Simulation summary

Ti₆GaSb (space group Pm3̄) by DFT-r2SCAN => formation energy from the elements -0.38 eV atom⁻¹
Mg₃VO₄(001) surface (space group I4/mmm) by r²SCAN+U => E_surf 1.18 J/m2